Calculated properties

crystal & case & theory & remark & ²⁷Al quadrupolar coupling constant [MHz] & EFG asymmetry parameter η \\
\hline
alpha-Al$_{2}$O$_{3}$ & carbon dopant on an aluminum site, charge 0, spin 1/2, about C3 symmetry, nucleus: Al with 6 O at 1.76 to 2.19 Å, 2.95 Å from the atom with the most spin, mean of 3 alike & HSE06 & the sign means little, as η is near 1 & -8.18 & 0.95 \\